Computed values

[PBEsol] TiNi2 (Cmcm), -1% uniaxial strain along [010]: volume = 11.9 Å³/atom
[PET-OMAD-S (machine-learned potential)] Sn5CdS6 (C2/m): volume = 23.0 Å³/atom
[HSE06] orthorhombic CsSnBr₃ (Pnma): formation energy = -1.34 eV/atom
[vdW-DF] NiAu2CuSn2 (Immm): volume = 19.4 Å³/atom
[r2SCAN] NiAgIn₄ (P4/mmm): density = 8.012 g/cm³, mean distance to the nearest neighbour = 2.706 Å, lattice constant a = 4.422 Å, lattice constant c = 6.632 Å, mean distance from the Ni site to its 8 nearest neighbours = 2.677 Å
[HSE06] CsNa₄CuO₂Se (P4/mmm): theoretical smallest direct gap = 2.177 eV
[HSE06] BaSr2Pb3S6 (C2/m), on the lattice of BaCa2Pb3S6: theoretical band gap = 2.45 eV
[HISS] AuSn₂Bi₃ (Cc): theoretical band gap = 0.00 eV